With r2SCAN meta-GGA, we obtain for substitutional vanadium on the Ti site in rutile (O<sub>2</sub>Ti) (total magnetic moment 0 μB for q = +1 and 1 μB for q = 0) (remark: depends on the cell's size; the host also self-traps holes; from an extrapolated curve; such barriers missed their lab check, and real ones can be far lower) a nonradiative hole capture barrier in the Marcus approximation, charge state 0 before capture of 0.04 eV.

Calculations on Bi on Si's site next to interstitial Cl in diamond cubic Si (Fd-3m) (net spin 0 μB at charge +2 and 1 μB at charge +1) with DD-r2SCAN (remark: one charge is never the lowest (negative U); the pair isn't bound at some charges; from an extrapolated curve; such values missed their lab check) yield a Franck–Condon relaxation energy in charge state +1 after a vertical transition from charge state +2 of 0.13 eV and a Huang–Rhys factor S for relaxation in charge state +1 from the geometry of charge state +2 of 9.0.

Calculations on gaseous IrO2 (10 Pa in 100 Pa of N2) with unimolecular rate theory on CCSD(T)//PBE0-D3(BJ) (remark: the same calculation in ωB97M-V missed its lab check on main-group rates; a large T1 diagnostic; the program warned about an electronic state) yield a log10 of the summed rate of all one-step unimolecular decomposition pathways in s⁻¹ at 100 °C of -57.3, a log10 of the summed rate of all one-step unimolecular decomposition pathways in s⁻¹ at 200 °C of -43.2, a log10 of the summed rate of all one-step unimolecular decomposition pathways in s⁻¹ at 300 °C of -34.0 and a log10 of the summed rate of all one-step unimolecular decomposition pathways in s⁻¹ at 400 °C of -27.6.

Calculations on the reaction Ir(MeCp)(cod)* + O* → Ir(MeCp)* + cyclo[CH(O)CH2CH2CHCHCH2CH2CH]* on Ir(111) precovered with 7.4 O per nm² (1.61 nm² cell, cod: 1,5-cyclooctadiene) with RPBE//rev-vdW-DF2 (remark: includes a transfer of charge that depends on the cell, and is probably overstated; DFT didn't follow the whole path) yield a ΔE‡ from the separately adsorbed reactants of 2.47 eV.

With binary-encounter-Bethe (BEB) theory on G0W0 levels//ωB97X-D3(BJ), we obtain for gaseous SiEt(NMe2) (name: (dimethylamido)(ethyl)silicon) (remark: not checked against measurements) a total EI cross section (70 eV) of 18.6 Å², a total EI cross section (100 eV) of 17.8 Å², a total EI cross section (200 eV) of 13.7 Å², a total EI cross section (500 eV) of 7.88 Å² and a total EI cross section (1000 eV) of 4.73 Å².

Calculations on an O atom (neighbours In at 2.09 Å (which has 5 O), In at 2.15 Å (5 O), In at 2.18 Å (6 O)) in amorphous indium gallium zinc oxide with an atomic ratio of In:Ga:Zn = 10:1:1 (quenched structure 1, no defects, broadening of 1 eV, energy axis shifted so the ZnO peak matches experiment) with LAK with a full core hole on r2SCAN geometries (remark: such values missed their lab check; a learned potential made the glass) yield an O K-edge XANES onset energy at σ = 0.25 Mb of 531.20 eV, a center of mass of the O K-edge XAS spectrum between 528 and 548 eV of 538.30 eV, an O K-edge XAS peak position (1st of 2 peaks) of 532.9 eV and an O K-edge XAS peak position (peak 2 of 2) of 540.1 eV.

Calculations on Si-Br bond breaking on halogen-etched silicon with H2O as the attacking species (Si(SiH<sub>3</sub>)<sub>3</sub>-Br cluster, aq.) (A-type (associative) path, +1 explicit H2O, neat water) with LC-ωPBE-D3(BJ)/SMD//B3LYP-D4 (remark: this method missed its lab check; rough, as its top isn't a saddle) yield a Gibbs energy of activation at 25 °C taken as the largest increase from the reactants or any preceding minimum of 71.3 kJ/mol and a per-bond log10 TST rate (rate in s⁻¹) in water alone at T = 25 °C of 0.3.

With binary-encounter-Bethe (BEB) theory on G0W0 levels//ωB97X-D3(BJ), we obtain for gaseous NiMe2 (name: dimethylnickel) (remark: not checked against measurements; a ground state's spin is unsure) a total electron ionization (EI) cross-section maximum of 9.82 Å² and an electron energy E<sub>max</sub> at peak ionization cross section of 90 eV.

With HSE06 (partly with r2SCAN force constants) + T-matrix, we obtain for substitutional Pt on the Si site (Pt<sub>Si</sub>) in beta-N<sub>4</sub>Si<sub>3</sub> (#176) (q = -4, Pt displaced from the lattice site after relaxation) (remark: not checked against measurements; the defect's scattering is probably a little low; a charged defect's resonance can depend on the cell's size; this method makes the pure crystal's conductivity far too high) a frequency of the lowest phonon-scattering resonance, sharp or broad, determined from scattering phase shifts of 2.3 THz.

With PBE0-D3(BJ)//ωB97X-D3(BJ), we obtain for the gas-phase protolysis Co(EtCp)2 + CH3OH → Co(CH3O)(EtCp) + EtCpH (EtCpH: 1-ethylcyclopentadiene) (remark: the same calculation in ωB97M-V missed its lab check on activation energies; the saddle lies below the separated products; part of the path wasn't followed, so the barrier may be higher) an activation enthalpy ΔH‡ at 298 K for the doublet pathway from isolated reactants of 84.6 kJ/mol.

Calculations on substitutional Be on the Si site (Be<sub>Si</sub>) in Si<sub>2</sub>Ti (#63) (lowest-energy inequivalent site) with r2SCAN meta-GGA (remark: not checked against measurements) yield a Be impurity formation energy, referenced to bulk Be and bulk Si of -0.13 eV.

Calculations on Si replacing P at a full screw dislocation in GaP (#216) (Burgers vector 1/2⟨110⟩, line along ⟨110⟩, core structure: glide set, reconstructed with a double period, one defect per 15.4 Å of line) with r2SCAN meta-GGA (remark: this method missed its lab check in Si) yield an E<sub>b</sub> to the dislocation (E<sub>b</sub> > 0 attractive), E<sub>F</sub> − E<sub>VBM</sub> = 0.16 eV of 1.28 eV and an E<sub>b</sub> to the dislocation (E<sub>b</sub> > 0 attractive), E<sub>F</sub> − E<sub>VBM</sub> = 1.38 eV of 0.73 eV.